According to ωB97X-D3(BJ), the transition state for SiCl<sub>3</sub>(CH<sub>2</sub>CH<sub>2</sub>CH<sub>3</sub>) + Si(NH<sub>2</sub>)(OSiH<sub>3</sub>)<sub>3</sub> → Si(OSiH<sub>3</sub>)<sub>3</sub>(NHSiCl<sub>2</sub>(CH<sub>2</sub>CH<sub>2</sub>CH<sub>3</sub>)) + HCl in the gas phase (singlet path; second reactant: a molecular model of an amino group on oxide; surface modeled: silicon oxynitride) has an absolute value of the imaginary frequency of 77 cm^-1, an internuclear distance R(Cl–Si) of the additional bond between the two reactant fragments of 3.05 Å, a Mayer bond index of the additional Cl–Si bond joining the two reactants of 0.18 and a Hirshfeld group charge Q of the atoms originating from the first reactant of -0.15 e.
At the ωB97X-D3(BJ) level, the transition state of the gas-phase ligand exchange Ni(CH2CHCH2)Cp + AlH3 → NiH(CH2CHCH2) + AlH2Cp (step 1 of 2 on the singlet surface) shows an absolute value of the imaginary frequency of 226 cm^-1, an internuclear distance R(Ni–Al) of the additional bond between the two reactant fragments of 2.80 Å, a Mayer bond index of the additional Ni–Al bond joining the two reactants of 0.16 and a Hirshfeld group charge Q of the atoms originating from the first reactant of 0.26 e.
At the ωB97X-D3(BJ) level, the gas-phase transition state leading from RhCl(CO) and HI to the oxidative-addition product RhHClI(CO) (S = 0 pathway) shows an absolute value of the imaginary frequency of 634 cm^-1 and a Hirshfeld group charge Q of the atoms originating from the first reactant of -0.23 e.
According to ωB97X-D3(BJ), the transition state of the gas-phase oxygen transfer MoOCl3 + CO → MoCl3 + CO2 (quartet path) has an absolute value of the imaginary frequency of 362 cm^-1, an internuclear distance R(Mo–C) of the additional bond between the two reactant fragments of 2.28 Å, a Mayer bond index of the additional Mo–C bond joining the two reactants of 0.31, a Hirshfeld group charge Q of the atoms originating from the first reactant of -0.19 e and a net spin population (α − β) on the first reactant moiety of 2.73.